DFT results

r2SCAN+SOC predicts that neutral hydrogen in an interstitial position in rhombohedral IrNaO6Pb2 in R3, no. 146 (40-atom cell) has a density of states within about 0.4 eV of the Fermi level of 0.335 states/eV per atom. r2SCAN-L predicts that orthorhombic AgAlInSc in Pmmm, no. 47 has a density of states within about 0.4 eV of the Fermi level of 0.527 states/eV per atom. r²SCAN gives tetragonal BrSbSr2(101) in I41/amd, no. 141 (11.6 Å film) an ionization energy of 3.06 eV. r2SCAN+SOC gives substitutional yttrium on the silver site in L1₂-ordered AgPt3 (1 in 8) a substitution energy of -3.88 eV. BEEF-vdW gives tetragonal BaSi2Zn2(100) in I4/mmm, no. 139 (4.4 Å film) a surface energy of 0.78 J/m2. SevenNet-l3i5 (machine-learned potential) predicts that a neutral bromine-on-tellurium antisite in orthorhombic BrCoTe in Pmmn, no. 59 (24-atom cell, from the pure elements) (remark: doubtful: it includes the strain energy of another functional's geometry) has a defect formation energy of 0.15 eV. PET-OMat-S (machine-learned potential) gives rhombohedral Co4Ir3Rh in R3m, no. 160 a volume of 12.9 Å³/atom. r²SCAN gives tetragonal GeLaPPd in P4/nmm, no. 129 a lattice constant a of 4.222 Å and a lattice constant c of 9.648 Å.